cubic silver oxide, (111) face, 5.4 Å thick layer by PBEsol → surface energy 0.6 J/m²
D019 NbCo3, (0001) face, 8.3 Å thick layer by r2SCAN (remark: doubtful: it includes the strain energy of another functional's geometry) → surface energy 2.9 J/m²
tetragonal RhAl3 (space group P4/mmm, #123), (110) face, 6.0 Å thick layer by MACE-MPA-0 (machine-learned potential) → surface energy 1.3 J/m²
orthorhombic Ba3Al2Si2 (space group Immm, #71), (100) face, 8.5 Å thick layer by PBEsol → surface energy 0.8 J/m²
δ-titanium nitride, (001) face, 10.5 Å thick layer by PBEsol → surface energy 1.5 J/m²
α-iron, (111) face, 6.4 Å thick layer by RPBE (remark: doubtful: it includes the strain energy of another functional's geometry) → surface energy 2.5 J/m² [experiment: Fe (Im-3m): mean surface energy = 2 J/m²]
Ga3P2As (space group P3m1), (11-20) surface, 3.9 Å film by PBE (remark: doubtful: it includes the strain energy of another functional's geometry) → surface energy 0.5 J/m²
orthorhombic PtPdSi2 (space group Pmc2_1, #26), (010) face, 18.3 Å thick layer by MACE-MPA-0 (machine-learned potential) → surface energy 1.7 J/m²
wurtzite cadmium telluride, (10-10) face, 11.9 Å thick layer by PET-MAD-S 1.6 (machine-learned potential) → surface energy 0.2 J/m²
LaCuOS (space group P4/nmm), (100) surface, 6.0 Å film by PBE → surface energy 0.7 J/m²
monoclinic magnesium metavanadate (MgV2O6) (space group C2/m, #12), (010) face, 5.2 Å thick layer by PET-MAD-S 1.6 (machine-learned potential) → surface energy 0.5 J/m²
rutile vanadium dioxide, (100) face, 9.1 Å thick layer by PBEsol → surface energy 0.7 J/m²
monoclinic PdPtTe2 (space group C2/m, #12), (001) face, 13.6 Å thick layer by PBEsol (remark: doubtful: it includes the strain energy of another functional's geometry) → surface energy 0.9 J/m²
L10-ordered MnGa, (110) face, 9.6 Å thick layer by CHGNet 0.3.0 (machine-learned potential) → surface energy 0.8 J/m²
tetragonal NaYZnN2 (space group I4mm, #107), (100) face, 7.1 Å thick layer by PET-OMAD-S (machine-learned potential) → surface energy 1.1 J/m²
cubic BeFeCoSi (space group F-43m, #216), (110) face, 9.4 Å thick layer by PBE (remark: doubtful: it includes the strain energy of another functional's geometry) → surface energy 2.8 J/m²
rhombohedral CdInAlO4 (space group R3m, #160), (11-20) face, 6.7 Å thick layer by SevenNet-0+D3(BJ) (machine-learned potential) → surface energy 1.0 J/m²
K3P (space group P63/mmc), (0001) surface, 20.3 Å film by PBE → surface energy 0.2 J/m²
trigonal AlVC2 (space group P3m1, #156), (11-20) face, 5.1 Å thick layer by rev-vdW-DF2 (remark: doubtful: it includes the strain energy of another functional's geometry) → surface energy 2.1 J/m²
monoclinic ordered GaP0.25As0.25Sb0.5 (space group Cm, #8), (010) face, 8.3 Å thick layer by PET-OMat-S (machine-learned potential) → surface energy 0.5 J/m²
Si9C (space group Imm2), (100) surface, 5.5 Å film by LDA (remark: doubtful: it includes the strain energy of another functional's geometry) → surface energy 1.4 J/m²
monoclinic Fe2Co2Ni (space group C2/m, #12), (001) face, 5.5 Å thick layer by vdW-DF-C09 (remark: doubtful: it includes the strain energy of another functional's geometry) → surface energy 3.4 J/m²
B3 aluminum arsenide, (110) face, 14.2 Å thick layer by PET-OMat-S (machine-learned potential) → surface energy 0.7 J/m²
AlB2-type vanadium diboride (space group P6/mmm, #191), (11-20) face, 7.5 Å thick layer by MS2 (remark: doubtful: it includes the strain energy of another functional's geometry) → surface energy 3.3 J/m²